hexagonal tungsten diboride (0001) deposited on rhombohedral aluminum fluoride (01-12) / r²SCAN+rVV10 / shortest distance across 2.25 Å / interface dipole -0.443 eV
orthorhombic hafnium digermanide (010) deposited on silicon carbide (110) [F-43m] / r²SCAN+rVV10 / shortest distance across 2.05 Å / interface dipole -0.411 eV
cubic LaRu2(100) deposited on hexagonal zinc oxide (11-20) / r²SCAN+rVV10 / shortest distance across 1.95 Å / interface dipole -1.51 eV
trigonal titanium diselenide (0001) deposited on orthorhombic BaPdS2(110) / r²SCAN+rVV10 / shortest distance across 3.24 Å / interface dipole 1.95 eV
cubic yttrium monoselenide (100) deposited on silica(110) [I-42d] / r²SCAN+rVV10 / shortest distance across 2.04 Å
cubic ErMg(110) deposited on cubic SiGe(110) / r²SCAN+rVV10 / shortest distance across 2.73 Å / interface dipole -1.13 eV
P63/mcm Zr5Ge3(0001) on R-3m GaGeTe(0001) / r²SCAN+rVV10 / shortest distance across 2.79 Å / interface dipole -1.64 eV
trigonal platinum diselenide (0001) deposited on rhombohedral NaTlO2(10-14) / r²SCAN+rVV10 / shortest distance across 3.02 Å / interface dipole 0.216 eV
cubic ScPt3(110) deposited on tetragonal zinc tin arsenide (110) / r²SCAN+rVV10 / shortest distance across 2.37 Å / interface dipole 0.0646 eV
I41/amd Mo2N(101) on F-43m BN(110) / r²SCAN+rVV10 / shortest distance across 1.99 Å / interface dipole -0.915 eV
cubic gold(111) deposited on tetragonal bismuth oxyselenide (101), lattice match 2 / r²SCAN+rVV10 / shortest distance across 2.71 Å / interface dipole 1.17 eV
cubic silver(111) deposited on rhombohedral scandium borate (10-14) / r²SCAN+rVV10 / shortest distance across 2.42 Å / interface dipole 0.458 eV
cubic scandium monosulfide (100) deposited on orthorhombic yttrium scandate (100) / r²SCAN+rVV10 / shortest distance across 1.97 Å / interface dipole 0.223 eV
cubic nickel monoaluminide (110) deposited on cubic potassium hexachloroplatinate (110) / r²SCAN+rVV10 / shortest distance across 2.34 Å / interface dipole -0.885 eV
cubic copper(I) bromide (100) deposited on cubic zinc chromite (100) / r²SCAN+rVV10 / shortest distance across 1.90 Å / interface dipole -0.537 eV
orthorhombic PbBi2S4(001) deposited on cubic gallium arsenide (100), lattice match 2 / r²SCAN+rVV10 / shortest distance across 2.33 Å / interface dipole -0.428 eV